DFT results

rhombohedral Ba₂TiPoO₆ (R3̄) by r²SCAN → crystal density 7.05 g/cc, cohesive energy (E_coh) 5.46 eV per atom
orthorhombic TiNF (titanium nitride fluoride) (Pmmn) by r2SCAN+rVV10 → magnetic moment 0.00 Bohr magnetons per atom